First-principles data

claudetite II (arsenic(III) oxide), holes; r2SCAN+SOC; S (600 K, doping 1e+18 cm⁻³): 656 μV/K; S (600 K, doping 1e+19 cm⁻³): 458 μV/K; S (600 K, doping 1e+20 cm⁻³): 264 μV/K; S (600 K, doping 1e+21 cm⁻³): 96 μV/K